Simulation summary

SevenNet-l3i5+D3(BJ) (machine-learned potential) predicts that BaAgCuSe2 in Cmme has a formation energy from the elements of -0.84 eV atom⁻¹.
r2SCAN+rVV10 gives V2Zr4Ge5 in Ibam, no. 72 (remark: doubtful: it includes the strain energy of another functional's geometry) a formation energy from the elements of -0.78 eV atom⁻¹.
OFR2 predicts that Fe7SnAl4 in P-3m1 (remark: doubtful: it includes the strain energy of another functional's geometry) has a formation energy from the elements of -0.14 eV atom⁻¹.
hybrid DFT (HSE06) predicts that Cu3W2Ti2 in P3m1, no. 156 has a formation energy from the elements of 0.15 eV atom⁻¹.
mBEEF gives Cs2PF6 in Fm-3m, no. 225 a formation energy from the elements of -2.65 eV atom⁻¹.
PBEsol+D3(BJ) predicts that Al2SSe2 in Cc, no. 9 (remark: doubtful: it includes the strain energy of another functional's geometry) has a formation energy from the elements of -0.86 eV atom⁻¹.
DFT (r2SCAN) predicts that Bi2InLa in P6/mmm, no. 191 has a formation energy from the elements of -0.66 eV atom⁻¹.
r2SCAN+rVV10 predicts that AlCu2Au in P4/mmm, no. 123 (remark: doubtful: it includes the strain energy of another functional's geometry) has a formation energy from the elements of -0.23 eV atom⁻¹.
DFT (PBEsol) gives Al5InAs4Sb2 in P3m1, no. 156 a formation energy from the elements of -0.25 eV atom⁻¹.
PET-OMat-S (machine-learned potential) gives Pb3NiSr in I4mm, no. 107 a formation energy from the elements of -0.22 eV atom⁻¹.
DFT (r2SCAN) gives HfGeO4 in I-4m2, no. 119 a formation energy from the elements of -2.77 eV atom⁻¹.
RPA@r2SCAN gives Ni3CrTi4 in P4/mmm, no. 123 (remark: doubtful: it includes the strain energy of another functional's geometry) a formation energy from the elements of -0.25 eV atom⁻¹.